Computed values

According to DFT-PBEsol, TaSi2 (P6222) (remark: not checked against measurements) has a Schottky defect formation energy per formula unit, non-interacting defects of 6.29 eV, an antisite defect pair formation energy in the dilute limit, without binding energy of 6.44 eV, a Ta Frenkel defect formation energy per pair, non-interacting limit of 8.94 eV and a Si Frenkel defect formation energy per pair, non-interacting limit of 6.32 eV.

At the DFT-PBEsol level, Al3Os2 (I4/mmm) (remark: not checked against measurements; uses lower magnetic states in which it wasn't relaxed) shows a Schottky defect formation energy per formula unit, non-interacting defects of 10.80 eV, an antisite defect pair formation energy in the dilute limit, without binding energy of 2.72 eV, an Os Frenkel defect formation energy per pair, non-interacting limit of 8.72 eV and an Al Frenkel defect formation energy per pair, non-interacting limit of 7.50 eV.